First-principles data

Ba2AlTaO6 in P4/mmm, +5.4% shear strain between [100] and [001]; DFT (r2SCAN); mean distance to the nearest neighbour: 2.121 Å; shortest distance from Al to its first shell of neighbours: 2.003 Å; longest distance from Al to its first shell of neighbours: 2.033 Å
TiHfCN in P4/mmm, +2.25% equibiaxial strain in (001), other strain components zero; DFT-PBE; mean distance to the nearest neighbour: 2.246 Å; shortest distance from Ti to its first shell of neighbours: 2.246 Å; longest distance from Ti to its first shell of neighbours: 2.268 Å
Hf2Cd in I4/mmm, keeping the Ti2Cd lattice; DFT-PBE; mean distance to the nearest neighbour: 2.865 Å; mean distance from the Hf site to its 12 nearest neighbours: 2.964 Å
ScCu2GaO4 in P-3m1, keeping the ScCu2InO4 lattice; DFT-PBEsol; mean distance to the nearest neighbour: 1.927 Å; mean distance from the Ga site to its 6 nearest neighbours: 2.111 Å
InAuP2O6 in C2, keeping the InAgP2O6 lattice; PBE+D3(BJ); mean distance to the nearest neighbour: 1.724 Å; mean distance from the Au site to its 6 nearest neighbours: 2.602 Å
In2GaNAs2 in Imm2, +2.4% equibiaxial strain in (010), other strain components zero; DFT-PBE; mean distance to the nearest neighbour: 2.322 Å; shortest distance from In to its first shell of neighbours: 2.216 Å; longest distance from In to its first shell of neighbours: 2.216 Å
Cd3ZnS3Se in R3m, +2.4% biaxial strain in the (10-10) plane, other dimensions held; DFT-PBEsol; mean distance to the nearest neighbour: 2.462 Å; shortest distance from Se to its first shell of neighbours: 2.498 Å; longest distance from Se to its first shell of neighbours: 2.644 Å
molybdenum(IV) sulfide, two-dimensional crystal, keeping the VS2 lattice; DFT (LDA); mean distance to the nearest neighbour: 2.401 Å; height between the outermost atoms: 3.215 Å; mean distance from the Mo site to its 6 nearest neighbours: 2.401 Å
Ni4AgCuBi2 in Pm, keeping the Ni4AgCuSn2 lattice; DFT-PBEsol; mean distance to the nearest neighbour: 2.525 Å; mean distance from the Bi site to its 12 nearest neighbours: 2.703 Å
oxyvanite (trivanadium pentoxide), -3% equibiaxial strain in (001), other strain components zero; DFT-PBEsol; mean distance to the nearest neighbour: 1.877 Å; shortest distance from O to its first shell of neighbours: 1.817 Å; longest distance from O to its first shell of neighbours: 2.074 Å
CoNi3O4 in P2/m, +1.5% uniaxial deformation along [100], cell otherwise fixed; DFT-PBEsol; mean distance to the nearest neighbour: 2.065 Å; shortest distance from O to its first shell of neighbours: 2.064 Å; longest distance from O to its first shell of neighbours: 2.108 Å
As4SSe3I4 in Pm, keeping the Sb4SSe3I4 lattice; PBE+D3(BJ); mean distance to the nearest neighbour: 2.601 Å; mean distance from the As site to its first shell of neighbours: 2.720 Å
zirconium oxide in Fm-3m, keeping the CeO2 lattice; DFT-PBEsol; mean distance to the nearest neighbour: 2.337 Å; mean distance from the Zr site to its 8 nearest neighbours: 2.337 Å
CaCu5-type LaCo5 in P6/mmm, +2.4% equibiaxial strain in (11-20), other strain components zero; DFT-PBEsol; mean distance to the nearest neighbour: 2.512 Å; shortest distance from Co to its first shell of neighbours: 2.439 Å; longest distance from Co to its first shell of neighbours: 2.543 Å
CaFeO2 in P4/mmm, on the lattice of CaCuO2; DFT-PBEsol; mean distance to the nearest neighbour: 2.054 Å; mean distance from the Fe site to its 4 nearest neighbours: 1.912 Å
Sr3CrN3 in P63/m, +3% uniaxial deformation along [0001], cell otherwise fixed; DFT-PBE; mean distance to the nearest neighbour: 2.154 Å; shortest distance from N to its first shell of neighbours: 1.730 Å; longest distance from N to its first shell of neighbours: 1.730 Å
Cu4InGa3O8 in C2/m, +1.6% equibiaxial strain in (001), other strain components zero; DFT (LDA); mean distance to the nearest neighbour: 1.885 Å; shortest distance from Cu to its first shell of neighbours: 1.832 Å; longest distance from Cu to its first shell of neighbours: 1.847 Å
Sr2Cl2BrI in R3m, +3.6% equibiaxial strain in (0001), other strain components zero; DFT-PBE; mean distance to the nearest neighbour: 3.125 Å; shortest distance from Cl to its first shell of neighbours: 3.013 Å; longest distance from Cl to its first shell of neighbours: 3.015 Å
ZrTa2N3 in C2/m, +1.5% uniaxial deformation along [001], cell otherwise fixed; DFT-PBE; mean distance to the nearest neighbour: 2.208 Å; shortest distance from Ta to its first shell of neighbours: 2.164 Å; longest distance from Ta to its first shell of neighbours: 2.257 Å
ferrous selenide, two-dimensional crystal, both in-plane lattice constants changed by +1%; DFT-PBEsol (remark: doubtful); mean distance to the nearest neighbour: 2.279 Å; height between the outermost atoms: 2.724 Å; shortest distance from Fe to its first shell of neighbours: 2.279 Å; longest distance from Fe to its first shell of neighbours: 2.584 Å
WSe2 in R3m, on the lattice of WS2; rev-vdW-DF2; mean distance to the nearest neighbour: 2.510 Å; mean distance from the Se site to its 3 nearest neighbours: 2.511 Å
WCrO6, sheet, on the lattice of WMoO6; DFT-PBEsol (remark: doubtful); mean distance to the nearest neighbour: 1.730 Å; height between the outermost atoms: 5.966 Å; mean distance from the Cr site to its 5 nearest neighbours: 1.846 Å
NbSn3S8 in P-6m2, on the lattice of NbSn3Se8; PBE+D3(BJ); mean distance to the nearest neighbour: 2.654 Å; mean distance from the S site to its 3 nearest neighbours: 2.654 Å
CaSrTi2O6 in P4/mmm, keeping the PbSrTi2O6 lattice; DFT-PBE; mean distance to the nearest neighbour: 2.131 Å; mean distance from the Ca site to its 12 nearest neighbours: 2.774 Å